Computed values

Task: estimate the HSE06 + SOC result for PbPdO2 (Imma).
Answer: intrinsic Seebeck coefficient at 600 K with DOS scattering 716 uV/K and intrinsic Seebeck coefficient at 900 K with DOS scattering 495 uV/K

Q: What does r2SCAN meta-GGA give for AlOF (Pnma)?
A: The shortest Al–O bond length is 1.74 Å and the shortest Al–F bond length is 1.79 Å.

Q: What does r2SCAN + SOC give for ordered AuSe0.5S0.5 (Cm) (remark: The undoped crystal's own electrons and holes change the coefficient by 10 μV/K or more up to 10¹⁸ per cm³ at 300 K, up to 10¹⁹ at 600 K and up to 10²⁰ at 900 K, and the second set's often at heavier doping and lower temperature too. Those values, of which some even have their sign reversed, hang on the gap, and on giving electrons and holes the same relaxation time. r2SCAN usually makes a gap too narrow. HSE06 gives these bands a gap of 0.55 eV)?
A: The Seebeck coefficient α (undoped, direction of maximum σ, T = 300 K) is -195 uV/K, the Seebeck coefficient α (undoped, direction of maximum σ, T = 600 K) is -128 uV/K, the Seebeck coefficient α (undoped, direction of maximum σ, T = 900 K) is -102 uV/K, the intrinsic Seebeck coefficient along the second most conductive axis at room temperature is -290 uV/K, the intrinsic Seebeck coefficient along the second most conductive axis at 600 K is -175 uV/K and the intrinsic Seebeck coefficient along the second most conductive axis at 900 K is -135 uV/K.

Q: What does r2SCAN meta-GGA give for Cu1 In1 S4 Si1 (I-4) (T = 300 K)?
A: The phononic part of the thermal conductivity is 7.8 W/m·K, the isotopically pure κph is 7.9 W/m·K, the lattice thermal conductivity at a grain size of 100 nm is 3.3 W/m·K, the lattice thermal diffusivity is 4.7 mm²/s, the CV per unit volume is 1.66 MJ/(m³ K) and the heat-capacity-weighted anharmonic phonon linewidth as a percentage of frequency is 2.8.